According to MACE-MPA-0 (machine-learned potential), Co1 Sn2 in Fm-3m, No. 225 (biaxially strained by +1% in the (001) plane) has a strain-induced change in total energy of 2.154 meV atom⁻¹ and an avg. in-plane stress (+ = tension) of 1.728 GPa.

According to rev-vdW-DF2, Sn3Ge2S10 in P-3m1 (-2.4% biaxial strain in the (0001) plane) has a strain-induced change in total energy of 11.94 meV atom⁻¹ and an avg. in-plane stress (+ = tension) of -3.817 GPa.

At the SevenNet-0 (machine-learned potential) level, Al1 Fe3 in Fm-3m, No. 225 (biaxially strained by +2% in the (001) plane) shows a strain-induced change in total energy of 3.164 meV atom⁻¹ and an avg. in-plane stress (+ = tension) of 2.234 GPa.

At the DFT-LDA level, MgZn2S2Se in I-4m2 (+0.75% shear strain between [110] and [001]) shows a strain-induced change in total energy of 0.119 meV atom⁻¹ and a shearing stress of 0.243 GPa.